Simulation summary

compound	symmetry	system	functional	remark	substitution energy [eV]
monoclinic Ba3Pt7Ga2	No. 12	gold substituting for platinum (6-fold site), on 1 of 21 sublattice sites	SevenNet-l3i5 (machine-learned potential)	-	0.1
cubic FeCo2Ga	No. 225	copper substituting for iron, on 1 of 8 sublattice sites	r2SCAN meta-GGA	-	1.3
Cr3Si-type Mo3Al	-	tungsten substituting for aluminum, on 1 of 8 sublattice sites	r2SCAN-L	-	1.8
monoclinic Mg2C3 (magnesium sesquicarbide)	No. 12	aluminum substituting for magnesium, on 1 of 24 sublattice sites	WC	doubtful: it includes the strain energy of another functional's geometry	1.4
rhombohedral CdB2GeO6	No. 148	silicon substituting for boron, on 1 of 8 sublattice sites	revTPSS	doubtful: it includes the strain energy of another functional's geometry	1.6
monoclinic AgCd2GaSe4	No. 6	aluminum substituting for gallium, on 1 of 4 sublattice sites	DFT (PBEsol)	-	-0.6
monoclinic NaPb2O6I	No. 14	fluorine substituting for oxygen (site 3 of 3), on 1 of 24 sublattice sites	DFT (PBEsol)	-	-0.7
trigonal La2Rh3PdSn2	No. 156	indium substituting for tin (next to 3 Pd and 3 Rh), on 1 of 8 sublattice sites	r2SCAN meta-GGA	-	0.3
KSe	P-62m	Cs substituting for K (site 1 of 2), 1 in 18	r2SCAN+SOC	doubtful: it includes the strain energy of another functional's geometry	0.2
hexagonal SrPtZn	No. 187	mercury substituting for zinc, on 1 of 8 sublattice sites	optB88-vdW	doubtful: it includes the strain energy of another functional's geometry	0.2
Ta2Si	I4/mcm	Fe substituting for Si, 1 in 8	DFT (PBEsol)	-	0.6
triclinic PbSnSe2	No. 2	bismuth substituting for selenium (next to 2 Pb and 4 Sn), on 1 of 12 sublattice sites	MS-B86bl	doubtful: it includes the strain energy of another functional's geometry	1.4
Ti2MoCo	P4/mmm	Ni substituting for Co, 1 in 8	DFT (PBEsol)	-	-0.1
Zr3O	P6322	Se substituting for O, 1 in 6	SevenNet-0 (machine-learned potential)	-	4.2
trigonal TiTaGe	No. 157	zirconium substituting for titanium, on 1 of 9 sublattice sites	AM05	doubtful: it includes the strain energy of another functional's geometry	0.6
HfMoPt4Si6	Pm	Ga substituting for Si (next to 2 Hf, 2 Mo and 2 Pt), 1 in 12	r2SCAN meta-GGA	-	0.6
Hg2STe	I-42d	Se substituting for S, 1 in 8	MS1	doubtful: it includes the strain energy of another functional's geometry	-0.2
LaY2Ir7Cu2	C2/m	Sc substituting for Y, 1 in 6	BEEF-vdW	doubtful: it includes the strain energy of another functional's geometry	0.3
trigonal HfTaSnSe6	No. 156	aluminum substituting for tin, on 1 of 4 sublattice sites	rev-vdW-DF2	-	-1.1
rock salt hafnium monocarbide	No. 225	iridium substituting for hafnium, on 1 of 16 sublattice sites	DFT-LDA	doubtful: it includes the strain energy of another functional's geometry	4.6
hexagonal Hf3Ti2Ge3	No. 193	lead substituting for germanium, on 1 of 12 sublattice sites	DFT (PBEsol)	-	2.2
δ-chromium metal	-	nickel on a lattice site (14-fold site), on 1 of 32 sublattice sites	HSE06 hybrid DFT	-	1.2
TaGeTe4	-	bismuth substituting for germanium in a sheet, on 1 of 6 sublattice sites	PET-MAD-S 1.6 (machine-learned potential)	-	0.8
cubic HInO2	No. 198	thallium substituting for indium, on 1 of 8 sublattice sites	GAM	-	2.3
hexagonal Y6PtIn2	No. 189	lead substituting for indium, on 1 of 6 sublattice sites	AM05	doubtful: it includes the strain energy of another functional's geometry	-0.3
Sr5CaO6	C2/m	S substituting for O (site 2 of 2), 1 in 24	r2SCAN+D3(BJ)	-	2.4
Fe3B2	P4/mbm	Ni substituting for Fe (4-fold site), 1 in 24	DFT (PBEsol)	-	0.0
tetragonal ordered Sc3In0.25Al0.75	No. 123	cadmium substituting for aluminum (site 2 of 2), on 1 of 6 sublattice sites	GAM	doubtful: it includes the strain energy of another functional's geometry	0.6
D022 niobium trialuminide	-	zirconium substituting for aluminum (site 1 of 2), on 1 of 27 sublattice sites	DFT (PBEsol)	-	0.9
tetragonal Hf2Zn2Ga	No. 127	tin substituting for gallium, on 1 of 6 sublattice sites	r2SCAN meta-GGA	-	0.4
V13W3	Amm2	Ti substituting for W (next to 12 V and 2 W), 1 in 6	PET-OMat-S (machine-learned potential)	-	0.4
cubic Mg2LaAg	No. 216	strontium substituting for lanthanum, on 1 of 8 sublattice sites	SOGGA	-	0.7